Calculated properties

r²SCAN with HSE06 band edges gives Ni_Sn in Zn2Sn2AsP3 [C2] (optimal growth conditions for forming the defect) (remark: further charges may be stable) a formation energy for E_F in the middle of the band gap of 1.64 eV.
HSE06 predicts that As2S3 [P-1] has a calculated monolayer bandgap E_g of 3.26 eV.
r²SCAN+rVV10 on a learned potential's paths predicts that Sb vacancy diffusion in rhombohedral Sb2Se3 (ion charge: 3, path: the easiest) has a migration barrier of 1.04 eV.
r²SCAN with HSE06 band edges predicts that In vacancy in In3GaP4 [P-43m] (remark: further charges may be stable) has a (3+/1+) charge transition level above the VBM of 0.26 eV, a (3+/1+) charge transition level below the CBM of 1.31 eV, a (1+/3-) charge transition level above the VBM of 1.07 eV and a (1+/3-) charge transition level below the CBM of 0.50 eV.